Simulation summary

1. MnP2S6 (C2): r2SCAN+rVV10 and HSE06 elastic constant C46 -0.6 GPa
2. Na(CH4ON2)Cl·H2O (C2): r2SCAN+rVV10 and r2SCAN elastic constant C11 45.9 GPa, elastic constant C12 14.7 GPa, elastic constant C13 12.6 GPa, elastic constant C22 27.6 GPa, elastic constant C23 14.7 GPa, elastic constant C33 31.1 GPa
3. YSnF7 (P21): r²SCAN elastic constant C44 31.0 GPa, elastic constant C55 27.5 GPa, elastic constant C66 80.6 GPa, elastic constant C15 12.7 GPa, elastic constant C25 20.0 GPa, elastic constant C35 -3.9 GPa
4. La3InSe6 (Cmc21): r2SCAN+rVV10 and r2SCAN elastic constant C44 18.3 GPa, elastic constant C55 17.7 GPa, elastic constant C66 17.8 GPa
5. CaCoTeO6 (C2): r2SCAN+U and HSE06 elastic constant C11 275 GPa, elastic constant C12 107 GPa, elastic constant C13 64.0 GPa, elastic constant C22 269 GPa, elastic constant C23 62.0 GPa, elastic constant C33 134 GPa
6. BiScCr2O6 (R3): r2SCAN+U and HSE06 elastic constant C11 319 GPa, elastic constant C12 154 GPa, elastic constant C13 113 GPa, elastic constant C33 211 GPa, elastic constant C44 97.8 GPa, elastic constant C14 -11.6 GPa
7. CaLaFeTiO6 (Pc): r2SCAN+U and HSE06 elastic constant C44 109 GPa, elastic constant C55 101 GPa, elastic constant C66 85.6 GPa, elastic constant C15 -1.1 GPa, elastic constant C25 1.1 GPa, elastic constant C35 -0.8 GPa
8. alpha-K2Te2: r2SCAN+rVV10 and r2SCAN elastic constant C11 25.8 GPa, elastic constant C12 14.1 GPa, elastic constant C13 8.0 GPa, elastic constant C33 26.9 GPa, elastic constant C44 8.7 GPa
9. Ag5VS4F2 (Amm2): r²SCAN elastic constant C44 15.1 GPa, elastic constant C55 2.3 GPa, elastic constant C66 2.4 GPa
10. Sr2BiInS5 (Cmc21): r2SCAN+rVV10 and r2SCAN elastic constant C11 105 GPa, elastic constant C12 28.5 GPa, elastic constant C13 38.9 GPa, elastic constant C22 68.6 GPa, elastic constant C23 37.7 GPa, elastic constant C33 69.8 GPa
11. TlV5S8 (Cm): r2SCAN and HSE06 elastic constant C44 44.6 GPa, elastic constant C55 35.0 GPa, elastic constant C66 43.5 GPa, elastic constant C15 1.2 GPa, elastic constant C25 7.1 GPa, elastic constant C35 13.1 GPa
12. YBiCu2O2Se2 (P4mm): r²SCAN elastic constant C11 172 GPa, elastic constant C12 58.9 GPa, elastic constant C13 60.0 GPa, elastic constant C33 110 GPa, elastic constant C44 28.5 GPa, elastic constant C66 44.2 GPa
13. BaSrPdF6 (Aea2): r²SCAN elastic constant C11 83.8 GPa, elastic constant C12 52.5 GPa, elastic constant C13 52.8 GPa, elastic constant C22 83.4 GPa, elastic constant C23 52.9 GPa, elastic constant C33 113 GPa
14. SrTi2O5 (C2): r²SCAN elastic constant C11 224 GPa, elastic constant C12 94.7 GPa, elastic constant C13 102 GPa, elastic constant C22 271 GPa, elastic constant C23 112 GPa, elastic constant C33 154 GPa
15. LiZn(CO3)(OH) (Pmn21): r²SCAN elastic constant C44 23.6 GPa, elastic constant C55 5.5 GPa, elastic constant C66 7.5 GPa
16. LiMnBO3 (P-6): r2SCAN+U and HSE06 elastic constant C11 207 GPa, elastic constant C12 77.0 GPa, elastic constant C13 56.5 GPa, elastic constant C33 152 GPa, elastic constant C44 11.4 GPa
17. NiAsF (P21): r2SCAN and PBEsol+U elastic constant C11 152 GPa, elastic constant C12 80.6 GPa, elastic constant C13 64.4 GPa, elastic constant C22 122 GPa, elastic constant C23 79.1 GPa, elastic constant C33 150 GPa
18. AgBiW2O8 (I-4): r²SCAN elastic constant C11 140 GPa, elastic constant C12 81.0 GPa, elastic constant C13 63.8 GPa, elastic constant C33 123 GPa, elastic constant C44 22.5 GPa, elastic constant C66 38.9 GPa
19. Cu3O2(AsO4) (Cmc21): r2SCAN and HSE06 elastic constant C11 198 GPa, elastic constant C12 31.6 GPa, elastic constant C13 65.4 GPa, elastic constant C22 56.2 GPa, elastic constant C23 18.8 GPa, elastic constant C33 177 GPa
20. Y6ZnGe2S14 (P3): r²SCAN elastic constant C15 -1.5 GPa
21. Ca3Mo2O7 (Cc): r2SCAN+U and HSE06 elastic constant C44 93.1 GPa, elastic constant C55 67.7 GPa, elastic constant C66 67.5 GPa, elastic constant C15 6.3 GPa, elastic constant C25 -4.2 GPa, elastic constant C35 -1.8 GPa
22. Ge2TeSe (Pmc21): r2SCAN+rVV10 and r2SCAN elastic constant C11 97.4 GPa, elastic constant C12 34.8 GPa, elastic constant C13 2.9 GPa, elastic constant C22 52.0 GPa, elastic constant C23 -4.0 GPa, elastic constant C33 103 GPa
23. BaCaTi2O6 (Amm2): r²SCAN elastic constant C44 75.0 GPa, elastic constant C55 82.4 GPa, elastic constant C66 103 GPa
24. CaB3O5(OH) (Pna21): r²SCAN elastic constant C44 57.4 GPa, elastic constant C55 47.1 GPa, elastic constant C66 57.0 GPa